DFT results

We ran PET-OMat-S (machine-learned potential) on LaGaSiN (space group P4/nmm, no. 129) (remark: without LO-TO splitting) and found that its highest optical phonon frequency at Γ is 799 cm^-1.